transition-state theory on r2SCAN+rVV10 (no better than guessing on published processes) gives the initial uptake of tetrakis(dimethylamido)hafnium with no inhibitor on clean W(110) versus hydroxylated monoclinic ZrO2(-111) with bridging OH at 4.5 per nm² (precursor at 10 Pa) (remark: this method missed its lab check on sticking probabilities; first steps on ideal surfaces, not a film's selectivity; this approach missed its lab check on selectivity; uptake on W(110) may be too high; uptake on ZrO2 may be too high) a log10 of the relative uptake rate on W(110) versus ZrO2 at 150 °C of 0.0, a log10 of the relative uptake rate on W(110) versus ZrO2 at 250 °C of 0.0 and a log10 of the relative uptake rate on W(110) versus ZrO2 at 350 °C of 0.0.